Calculated properties

Crystal & Symmetry & System & lab value & Method & Result \\
\hline
ordered ScSe$_{0.5}$Te$_{0.5}$ & P6$_{3}$/mmc & - & - & r2SCAN meta-GGA & density 5.322 g/cm^3; average distance from each atom to its closest neighbor 2.820 Å; unit-cell parameter a 3.962 Å; c 13.61 Å; Te-site bond length averaged over the 6 nearest neighbours 2.917 Å \\
Ag2TeI4 & I4/m & -0.8% biaxial strain in the (100) plane & - & MACE-MPA-0 (machine-learned potential) & lowest optical phonon frequency at Γ (imaginary shown as negative) 32.53 cm⁻¹ \\
HfVWSi$_{6}$ & Fmm2 & - & - & PBEsol+DMFT & largest long-lived d-shell local moment in the paramagnetic state 0.067 Bohr magnetons; maximum instantaneous local moment of a d shell 1.843 Bohr magnetons; quasiparticle mass enhancement 1.062 \\
S & Cmcm & - & S (Fddd): band gap = 2.65 eV (298 K) & B1WC & calculated band-gap energy 2.20 eV \\